Relaxed structures from a DFT study of S on Si's site next to interstitial Cl in Si (Fd-3m)

They can include metastable forms, forms that only their symmetry keeps from distorting, and reference structures, such as a clean host or a free molecule. Many lattices were held, and may come from another functional. Learned potentials proposed many of the starting structures, and made any amorphous part.

A supercell with the defect (1 Cl, 1 S and 215 Si atoms, net moment 1 μB), relaxed in r2SCAN:
217
Lattice="16.3327 0 0 0 0 16.3327 0 -16.3327 0" pbc="T T T"
Si 11.575 -15.655 0.675
Si 0.686 -15.648 0.687
Si 6.126 -15.649 0.683
Si 3.419 -12.927 0.701
Si 8.855 -12.93 0.686
Si 14.295 -12.932 0.683
Si 0.69 -10.179 0.715
Si 6.13 -10.205 0.686
Si 11.569 -10.215 0.684
Si 3.408 -7.473 0.69
Si 8.847 -7.486 0.681
Si 14.286 -7.483 0.677
Si 0.677 -4.76 0.677
Si 6.125 -4.758 0.682
Si 11.563 -4.756 0.671
Si 3.402 -2.036 0.678
Si 8.853 -2.037 0.669
Si 14.29 -2.042 0.682
Si 10.212 -14.295 2.039
Si 15.652 -14.293 2.047
Si 7.489 -11.57 2.044
Si 12.927 -11.58 2.039
Si 4.764 -8.846 2.045
Si 10.207 -8.849 2.041
Si 15.648 -8.831 2.037
Si 2.041 -6.114 2.043
Si 7.484 -6.125 2.04
Si 12.922 -6.121 2.029
Si 4.766 -3.396 2.037
Si 10.204 -3.4 2.036
Si 15.651 -3.403 2.041
Si 2.043 -0.68 2.045
Si 7.478 -0.681 2.034
Si 12.929 -0.683 2.043
Si 4.772 -14.293 2.056
Si 2.045 -11.57 2.052
Si 3.398 -15.653 3.412
Si 8.828 -15.651 3.385
Si 14.288 -15.656 3.405
Si 0.679 -12.932 3.408
Si 6.129 -12.93 3.411
Si 11.571 -12.941 3.406
Si 3.406 -10.211 3.408
Si 8.848 -10.211 3.405
Si 14.287 -10.2 3.376
Si 0.685 -7.5 3.384
Si 6.125 -7.485 3.403
Si 11.564 -7.483 3.397
Si 3.408 -4.752 3.399
Si 8.842 -4.761 3.399
Si 14.284 -4.771 3.392
Si 0.68 -2.042 3.403
Si 6.112 -2.036 3.41
Si 11.562 -2.044 3.4
Si 15.651 -11.54 4.734
Si 12.922 -8.86 4.744
Si 15.638 -6.172 4.718
Si 10.181 -0.677 4.735
Si 2.035 -14.296 4.777
Si 7.484 -14.295 4.767
Si 12.932 -14.296 4.77
Si 4.764 -11.573 4.768
Si 10.207 -11.579 4.763
Si 2.045 -8.847 4.76
Si 7.485 -8.849 4.763
Si 4.762 -6.12 4.758
Si 10.201 -6.124 4.758
Si 2.044 -3.4 4.761
Si 7.48 -3.399 4.76
Si 12.923 -3.415 4.756
Si 4.741 -0.683 4.787
Si 15.646 -0.69 4.765
Si 0.699 -4.847 6.035
Si 0.657 -15.654 6.135
Si 6.118 -15.654 6.131
Si 11.546 -15.672 6.1
Si 3.4 -12.933 6.132
Si 8.851 -12.941 6.127
Si 14.292 -12.888 6.09
Si 0.683 -10.208 6.119
Si 6.128 -10.215 6.125
Si 11.561 -10.209 6.118
Si 3.413 -7.493 6.118
Si 8.839 -7.483 6.122
Si 14.286 -7.519 6.103
Si 6.114 -4.755 6.119
Si 11.568 -4.782 6.125
Si 14.306 -2.083 6.114
Si 8.845 -2.044 6.118
Si 3.358 -2.028 6.17
Si 15.659 -14.22 7.439
Si 15.649 -3.562 7.383
Si 12.877 -0.746 7.434
Si 4.755 -14.296 7.496
Si 10.218 -14.297 7.486
Si 2.044 -11.565 7.487
Si 7.485 -11.58 7.482
Si 12.927 -11.56 7.481
Si 10.188 -8.86 7.477
Si 15.654 -8.855 7.481
Si 4.772 -8.848 7.479
Si 12.909 -6.189 7.465
Si 2.046 -6.141 7.471
Si 7.473 -6.12 7.477
Si 4.755 -3.396 7.489
Si 10.201 -3.414 7.479
Si 7.488 -0.682 7.484
Si 1.974 -0.661 7.559
Si 13.959 -15.362 8.519
Si 8.85 -15.655 8.844
Si 11.536 -12.888 8.847
Si 3.411 -10.2 8.843
Si 8.819 -10.199 8.844
Si 14.291 -10.21 8.848
Si 0.684 -7.495 8.841
Si 6.121 -7.482 8.843
Si 11.545 -7.518 8.844
Si 3.41 -4.781 8.838
Si 8.835 -4.771 8.842
Si 14.256 -4.837 8.815
Si 0.691 -2.263 8.77
Si 6.125 -2.041 8.847
Si 3.394 -15.64 8.885
Si 0.701 -12.919 8.873
Si 6.127 -12.933 8.851
Si 11.556 -2.082 8.865
S 15.044 -1.933 9.61
Si 7.492 -14.293 10.207
Si 12.882 -14.222 10.216
Si 15.661 -11.558 10.216
Si 4.829 -11.502 10.201
Si 10.179 -11.539 10.206
Si 12.925 -8.855 10.209
Si 2.049 -8.846 10.206
Si 7.483 -8.828 10.204
Si 10.163 -6.171 10.195
Si 4.766 -6.129 10.207
Si 15.64 -6.148 10.195
Si 12.828 -3.56 10.207
Si 2.062 -3.451 10.233
Si 7.485 -3.403 10.207
Si 4.772 -0.677 10.211
Si 10.208 -0.689 10.202
Si 2.204 -14.13 10.252
Cl 15.876 -15.745 10.398
Si 11.576 -15.654 11.548
Si 6.131 -15.649 11.574
Si 8.852 -12.932 11.567
Si 14.318 -12.923 11.588
Si 3.521 -12.81 11.608
Si 0.688 -10.199 11.576
Si 6.162 -10.176 11.578
Si 11.564 -10.209 11.573
Si 3.41 -7.491 11.571
Si 8.83 -7.499 11.575
Si 14.284 -7.495 11.572
Si 0.677 -4.805 11.569
Si 6.121 -4.76 11.567
Si 11.478 -4.846 11.587
Si 14.209 -2.26 11.588
Si 3.405 -2.038 11.561
Si 8.846 -2.042 11.57
Si 0.975 -15.276 11.857
Si 4.791 -14.275 12.942
Si 10.22 -14.296 12.924
Si 7.497 -11.57 12.931
Si 12.934 -11.568 12.93
Si 4.782 -8.834 12.936
Si 10.206 -8.848 12.933
Si 15.651 -8.846 12.936
Si 2.047 -6.141 12.935
Si 7.487 -6.115 12.929
Si 12.914 -6.141 12.933
Si 4.761 -3.399 12.93
Si 10.204 -3.401 12.933
Si 7.489 -0.68 12.931
Si 13 -0.658 12.866
Si 2.068 -11.525 12.953
Si 15.675 -3.451 12.953
Si 2.067 -0.688 12.955
Si 15.698 -14.139 13.086
Si 11.611 -2.029 14.249
Si 8.855 -15.653 14.288
Si 3.417 -15.632 14.304
Si 14.328 -15.641 14.285
Si 6.146 -12.927 14.308
Si 11.576 -12.933 14.288
Si 3.423 -10.179 14.312
Si 8.851 -10.211 14.295
Si 14.287 -10.201 14.298
Si 0.681 -7.491 14.3
Si 6.133 -7.473 14.297
Si 11.562 -7.493 14.302
Si 3.4 -4.763 14.289
Si 8.842 -4.753 14.298
Si 14.28 -4.782 14.3
Si 0.672 -2.037 14.294
Si 6.122 -2.036 14.292
Si 0.722 -12.816 14.402
Si 12.94 -14.295 15.644
Si 2.042 -3.399 15.649
Si 12.933 -3.396 15.643
Si 10.23 -0.683 15.63
Si 2.055 -14.276 15.678
Si 7.501 -14.293 15.66
Si 4.773 -11.567 15.66
Si 10.213 -11.573 15.652
Si 15.648 -11.507 15.711
Si 2.049 -8.834 15.669
Si 7.49 -8.846 15.652
Si 12.924 -8.848 15.658
Si 4.766 -6.117 15.654
Si 10.203 -6.12 15.65
Si 15.651 -6.13 15.655
Si 7.481 -3.396 15.654
Si 4.769 -0.67 15.657
Si 15.656 -0.678 15.661

A supercell with the defect (1 Cl, 1 S and 63 Si atoms, net moment 1 μB), relaxed in r2SCAN:
65
Lattice="10.8884 0 0 0 0 10.8885 0 -10.8885 0" pbc="T T T"
Si 6.135 -10.213 0.67
Si 8.863 -7.497 0.698
Si 3.491 -7.416 0.708
Si 0.683 -4.798 0.69
Si 6.07 -4.805 0.696
Si 8.782 -2.221 0.728
Si 3.411 -2.051 0.681
Si 0.947 -9.891 0.93
Si 4.791 -8.847 2.045
Si 7.474 -6.138 2.031
Si 4.776 -3.395 2.05
Si 2.048 -0.714 2.049
Si 7.55 -0.651 2.001
Si 2.072 -6.111 2.061
Si 10.237 -3.438 2.067
Si 10.245 -8.74 2.171
Si 3.385 -10.198 3.387
Si 8.878 -10.209 3.41
Si 6.139 -7.502 3.418
Si 8.817 -4.76 3.388
Si 3.419 -4.744 3.421
Si 0.675 -2.048 3.421
Si 6.146 -2.018 3.379
Si 0.709 -7.418 3.479
Si 10.186 -6.087 4.739
Si 4.744 -0.667 4.737
Si 7.496 -8.866 4.763
Si 2.044 -8.848 4.785
Si 4.769 -6.133 4.768
Si 2.056 -3.39 4.775
Si 7.477 -3.394 4.752
Si 10.207 -0.694 4.78
Si 0.668 -10.214 6.138
Si 6.111 -10.233 6.109
Si 3.419 -7.507 6.138
Si 8.846 -7.464 6.075
Si 0.701 -4.813 6.068
Si 6.121 -4.763 6.123
Si 8.865 -2.085 6.129
Si 3.381 -2.018 6.153
Si 10.221 -8.774 7.423
Si 10.216 -3.537 7.415
Si 7.438 -0.748 7.446
Si 4.768 -8.874 7.491
Si 7.471 -6.162 7.46
Si 2.044 -6.141 7.471
Si 4.759 -3.393 7.481
Si 1.992 -0.664 7.551
Si 8.521 -9.916 8.523
Si 6.076 -7.463 8.843
Si 3.387 -4.758 8.825
Si 8.824 -4.832 8.827
Si 0.705 -2.237 8.791
Si 3.408 -10.211 8.879
Si 0.706 -7.489 8.864
Si 6.123 -2.083 8.879
S 9.621 -1.907 9.649
Si 7.423 -8.779 10.211
Si 2.186 -8.73 10.234
Si 4.75 -6.083 10.183
Si 10.211 -6.145 10.204
Si 7.428 -3.528 10.223
Si 2.062 -3.443 10.239
Si 4.775 -0.693 10.213
Cl 10.331 -10.206 10.336

A supercell with the defect (1 Cl, 1 S and 63 Si atoms, net moment 1 μB), relaxed in HSE06:
65
Lattice="10.8884 0 0 0 0 10.8885 0 -10.8885 0" pbc="T T T"
Si 6.135 -10.216 0.672
Si 8.867 -7.501 0.702
Si 3.499 -7.413 0.71
Si 0.686 -4.805 0.693
Si 6.071 -4.806 0.695
Si 8.787 -2.219 0.709
Si 3.41 -2.051 0.68
Si 0.953 -9.881 0.934
Si 4.794 -8.847 2.047
Si 7.475 -6.14 2.03
Si 4.775 -3.398 2.048
Si 2.048 -0.714 2.049
Si 7.552 -0.657 1.997
Si 2.074 -6.116 2.065
Si 10.239 -3.436 2.057
Si 10.248 -8.74 2.177
Si 3.384 -10.196 3.387
Si 8.877 -10.212 3.41
Si 6.141 -7.503 3.421
Si 8.817 -4.756 3.382
Si 3.42 -4.746 3.423
Si 0.674 -2.049 3.419
Si 6.144 -2.019 3.377
Si 0.709 -7.417 3.487
Si 10.184 -6.083 4.738
Si 4.741 -0.668 4.734
Si 7.497 -8.869 4.766
Si 2.045 -8.849 4.789
Si 4.77 -6.134 4.77
Si 2.054 -3.393 4.773
Si 7.475 -3.395 4.751
Si 10.206 -0.696 4.78
Si 0.669 -10.219 6.14
Si 6.109 -10.235 6.108
Si 3.42 -7.508 6.142
Si 8.85 -7.467 6.078
Si 0.7 -4.814 6.07
Si 6.123 -4.766 6.126
Si 8.864 -2.088 6.129
Si 3.379 -2.02 6.152
Si 10.225 -8.777 7.427
Si 10.215 -3.538 7.416
Si 7.433 -0.752 7.441
Si 4.772 -8.876 7.494
Si 7.475 -6.164 7.464
Si 2.042 -6.142 7.472
Si 4.758 -3.395 7.48
Si 1.99 -0.669 7.555
Si 8.503 -9.906 8.509
Si 6.079 -7.465 8.846
Si 3.382 -4.755 8.825
Si 8.827 -4.831 8.832
Si 0.687 -2.237 8.796
Si 3.407 -10.213 8.879
Si 0.708 -7.493 8.869
Si 6.123 -2.085 8.879
S 9.596 -1.863 9.62
Si 7.426 -8.782 10.217
Si 2.195 -8.726 10.237
Si 4.75 -6.079 10.181
Si 10.212 -6.148 10.206
Si 7.428 -3.53 10.223
Si 2.054 -3.441 10.241
Si 4.775 -0.694 10.211
Cl 10.359 -10.188 10.337

A supercell with the defect (1 Cl, 1 S and 63 Si atoms, net moment 1 μB), relaxed in PBEsol:
65
Lattice="10.8884 0 0 0 0 10.8885 0 -10.8885 0" pbc="T T T"
Si 6.137 -10.205 0.661
Si 8.846 -7.488 0.701
Si 3.457 -7.45 0.691
Si 0.68 -4.797 0.685
Si 6.063 -4.81 0.698
Si 8.789 -2.207 0.734
Si 3.42 -2.058 0.686
Si 0.96 -9.918 0.946
Si 4.786 -8.848 2.036
Si 2.068 -6.117 2.046
Si 7.467 -6.128 2.038
Si 7.549 -0.639 1.996
Si 4.786 -3.394 2.055
Si 10.243 -3.434 2.067
Si 2.057 -0.738 2.064
Si 10.235 -8.745 2.154
Si 3.397 -10.204 3.384
Si 8.879 -10.21 3.409
Si 6.134 -7.505 3.415
Si 3.421 -4.754 3.409
Si 8.813 -4.751 3.389
Si 0.677 -2.06 3.435
Si 6.16 -2.013 3.376
Si 0.712 -7.426 3.463
Si 10.186 -6.09 4.728
Si 4.769 -0.665 4.743
Si 7.494 -8.869 4.759
Si 2.051 -8.85 4.768
Si 4.769 -6.134 4.766
Si 2.066 -3.403 4.773
Si 7.484 -3.383 4.758
Si 10.208 -0.694 4.781
Si 0.68 -10.213 6.124
Si 6.141 -10.237 6.132
Si 3.418 -7.513 6.131
Si 8.838 -7.463 6.068
Si 0.707 -4.825 6.065
Si 6.126 -4.759 6.117
Si 8.876 -2.082 6.144
Si 3.397 -2.025 6.141
Si 10.229 -8.771 7.404
Si 10.232 -3.531 7.42
Si 4.774 -8.873 7.482
Si 2.045 -6.151 7.471
Si 7.478 -6.15 7.456
Si 4.769 -3.393 7.48
Si 7.47 -0.751 7.488
Si 2.011 -0.666 7.526
Si 8.596 -9.937 8.595
Si 6.058 -7.441 8.824
Si 3.383 -4.755 8.818
Si 8.832 -4.818 8.828
Si 0.735 -2.226 8.784
Si 3.417 -10.222 8.859
Si 0.691 -7.492 8.858
Si 6.128 -2.088 8.891
S 9.635 -1.9 9.636
Si 2.149 -8.773 10.199
Si 7.397 -8.742 10.201
Si 4.729 -6.088 10.184
Si 10.203 -6.144 10.206
Si 7.435 -3.529 10.231
Si 2.069 -3.442 10.243
Si 4.776 -0.692 10.213
Cl 10.092 -10.123 10.419

A supercell with the defect (1 Cl, 1 S and 63 Si atoms, net moment 1 μB), relaxed in RPBE:
65
Lattice="10.8884 0 0 0 0 10.8885 0 -10.8885 0" pbc="T T T"
Si 6.135 -10.213 0.669
Si 8.859 -7.497 0.703
Si 3.483 -7.425 0.703
Si 0.682 -4.801 0.688
Si 6.067 -4.808 0.699
Si 8.782 -2.212 0.732
Si 3.414 -2.057 0.682
Si 0.961 -9.894 0.945
Si 4.789 -8.848 2.043
Si 7.471 -6.138 2.033
Si 7.547 -0.647 2.004
Si 2.072 -6.114 2.057
Si 4.779 -3.396 2.053
Si 10.241 -3.436 2.064
Si 2.05 -0.727 2.054
Si 10.242 -8.742 2.172
Si 3.385 -10.199 3.383
Si 8.878 -10.21 3.412
Si 6.138 -7.505 3.419
Si 8.812 -4.753 3.383
Si 3.42 -4.747 3.419
Si 0.675 -2.054 3.427
Si 6.147 -2.015 3.379
Si 0.711 -7.417 3.477
Si 10.183 -6.083 4.734
Si 4.751 -0.663 4.739
Si 7.496 -8.869 4.764
Si 2.046 -8.849 4.779
Si 4.769 -6.135 4.768
Si 2.06 -3.393 4.776
Si 7.477 -3.39 4.753
Si 10.206 -0.696 4.781
Si 0.674 -10.216 6.132
Si 6.126 -10.236 6.12
Si 3.421 -7.512 6.137
Si 8.843 -7.464 6.071
Si 0.706 -4.817 6.067
Si 6.124 -4.763 6.121
Si 8.869 -2.089 6.133
Si 3.388 -2.018 6.149
Si 10.229 -8.771 7.413
Si 10.222 -3.538 7.418
Si 4.774 -8.878 7.489
Si 7.474 -6.16 7.459
Si 2.045 -6.146 7.469
Si 4.762 -3.393 7.478
Si 7.448 -0.758 7.462
Si 2 -0.664 7.543
Si 8.542 -9.92 8.54
Si 6.072 -7.458 8.836
Si 3.383 -4.755 8.819
Si 8.828 -4.828 8.83
Si 0.714 -2.23 8.785
Si 3.413 -10.216 8.872
Si 0.704 -7.492 8.862
Si 6.124 -2.09 8.886
S 9.607 -1.889 9.628
Si 7.414 -8.768 10.213
Si 2.179 -8.743 10.221
Si 4.743 -6.082 10.179
Si 10.208 -6.149 10.205
Si 7.432 -3.53 10.228
Si 2.061 -3.443 10.24
Si 4.774 -0.695 10.214
Cl 10.249 -10.155 10.355
